Crystal & System & Theory & Remark & Result \\
\hline
bare (110) face of tungsten & reaction Ta(NMe2)5 → Ta(NMe2)4* + NMe2* (Ta(NMe2)5 = pentakis(dimethylamido)tantalum) at a full inhibitor layer of butanethiol (bound by BuSH → C4H9* + S* + ½ H2; 2.7 per nm²), surface cell area 1.48 nm², p = 10 Pa & transition-state theory on rev-vdW-DF2//r2SCAN+rVV10 & not checked against measurements; a product has no bond to the surface, and might desorb; an unconfirmed saddle; the inhibitors move aside, over an unknown barrier; the product can fall back, so it assumes a further step that takes 1 s; with estimated vibrations & log10 of the net rate per site in s⁻¹, ignoring competing reactions (150 °C) -20.9; log10 of the net rate per site in s⁻¹, ignoring competing reactions (250 °C) -20.2; log10 of the net rate per site in s⁻¹, ignoring competing reactions (350 °C) -19.8 \\
amorphous In-Ga-Zn oxide (In:Ga:Zn = 4:1:1) & O atom (bonded to 3 In and 1 Zn; 3.09 Å from the defect) at interstitial H (charge -1; as H on metal; nearest metals Zn at 1.6 Å, In at 1.8 Å, In at 3.0 Å, Ga at 3.2 Å and In at 3.2 Å) & r2SCAN meta-GGA & such values missed their lab check; a learned potential made the glass; usually not the lowest form at this charge & quadrupole coupling C_Q of ¹⁷O 4.40 MHz; field-gradient asymmetry η 0.60 \\
*CHC → *C2 + *H over Pt(111) & - & r2SCAN+rVV10//rev-vdW-DF2 & the same calculation in rev-vdW-DF2 missed its lab check & activation barrier from the adsorbed reactant 1.51 eV \\
gaseous AlMe(OiPr) & name: isopropoxo(methyl)aluminium & ωB97M-V without VV10//ωB97X-D3(BJ) & not checked against measurements & mean static electronic polarizability 14.4 Å³ \\
a-InGaZnO$_4$ cooled at a rate of 3 × 10¹² K/s & O atom (neighbours Ga at 2.04 Å (which has 5 O), In at 2.09 Å (5 O), In at 2.19 Å (6 O), In at 2.32 Å (4 O); 2.78 Å from the defect) at an O vacancy (charge +1; the missing O was bonded to 1 In, 1 Ga and 1 Zn; nearest metals In at 2.0 Å, Zn at 2.0 Å, Ga at 2.6 Å, Ga at 3.2 Å and In at 3.8 Å) & LAK on r2SCAN geometries & a learned potential made the glass; it may ionize in a larger cell; this form is never the stable one in HSE06 & net s spin on the atom (in its PAW sphere) 0.006 electrons; net p spin on the atom (in its PAW sphere) 0.031 electrons \\
oxygen vacancy (V_O) in amorphous indium gallium zinc oxide with In:Ga:Zn = 3:1:1 & E$_F$ − E$_{CBM}$ = 0, Δμ = 0 with respect to ½O$_2$ & DD-PBE0 & a learned potential made the glass; not checked against measurements; some of its traps are shallow in r2SCAN, and may ionise in a larger cell & standard deviation over sites of the formation energy (charge 0) 0.43 eV \\
amorphous hydrogenated carbon (a-C:H) containing 36 at.% hydrogen (C$_{96}$H$_{54}$ model) & one Kr atom, at the diffusion bottleneck of one model cell, within a ring of 17 carbon atoms, centred 1.51 Å from the nearest atom of the undistorted glass, with a closest contact of 2.21 Å between Kr and H & r2SCAN+rVV10 & the glass is a bond-switching model & length of the hop over the barrier 5.1 Å; largest net move of an atom of the glass in the hop over the barrier 1.3 Å; barrier of that single hop from its shallower side (at coarser settings) 1.55 eV; barrier of that single hop from its deeper side (at coarser settings) 2.28 eV \\
Co(acac)2 adsorbed on hydroxylated α-Al2O3(0001), with 15.3 bridging OH per nm² & coverage 0.73 per nm², intact & r2SCAN+rVV10 & not checked against measurements & adsorption energy (negative if bound) -1.82 eV \\
amorphous In-Ga-Zn oxide (In:Ga:Zn = 2:1:3) & In atom (bonded to 6 O; 3.05 Å from the defect) at interstitial H (charge +1; as a hydroxyl; nearest metals Ga at 2.4 Å, In at 2.6 Å, In at 2.7 Å, In at 2.8 Å and In at 3.1 Å) & LAK on r2SCAN geometries & such values missed their lab check, which had only other elements; a learned potential made the glass & quadrupole coupling C_Q of ¹¹⁵In 215 MHz \\
ZrCl$_4$ on NH-terminated θ-TaN(0001), a complete NH layer occupying the next N sites & molecular adsorption, coverage 1.12 nm⁻² & vdW-DF2 & not checked against measurements; an idealized termination & adsorption energy (negative if bound) -0.54 eV \\
gas-phase dissociation Ir(C5Me5)(CO)2 → Ir(C5Me5)(CO) + CO & - & PBE0-D3(BJ)//ωB97X-D3(BJ) & not checked against measurements; a ground state's spin is unsure & bond dissociation energy at 0 K 3.02 eV \\
amorphous mixed oxide of indium, gallium and zinc in the atomic proportions 3:1:2 & In atom (bonded to 5 O; 3.68 Å from the defect) at an O vacancy holding two H (charge 0; as two H on metals; the missing O was bonded to 4 In; nearest metals In at 1.9 Å, In at 2.2 Å, In at 2.4 Å, In at 2.4 Å and Ga at 3.4 Å) & LAK on r2SCAN geometries & such values missed their lab check, which had only other elements; a learned potential made the glass & quadrupole coupling C_Q of ¹¹⁵In -85 MHz \\
cyclo[CH(CH2CH3)CH2CH2CH2CH2] adsorbed on Si-terminated IrSi(011) (axes b < a < c) & - & rev-vdW-DF2 & - & longest C-C bond length within the adsorbate 1.55 Å \\
interstitial F in a stack of amorphous HfO2 and amorphous SiO2 between TiN(001) electrodes with 1.7 more O per nm² & 1.8 Å from the electrode's outer plane at interface 1 (with the amorphous HfO2), 8.6×10¹³ per cm² & r2SCAN meta-GGA & one site in one model; includes a wider rearrangement of the stack; only its sign was checked against measurements & shift of the electron barrier (positive if the effective work function rises) -0.17 eV \\
NH$_2$N on the (10$\bar{1}$5) surface of ruthenium & - & rev-vdW-DF2 & - & shortest bond from adsorbate N to surface Ru 2.13 Å; N-N bond length within the adsorbate 1.46 Å; N-H bond length within the adsorbate 1.03 Å \\
amorphous mixed oxide of indium, gallium and zinc in the atomic proportions 10:1:1 & O atom (bonded to 3 In and 1 Ga at 1.85 to 2.42 Å), pristine, quenched model 4 & LAK on r2SCAN geometries & such values missed their lab check; a learned potential made the glass & quadrupole coupling C_Q of ¹⁷O -2.25 MHz \\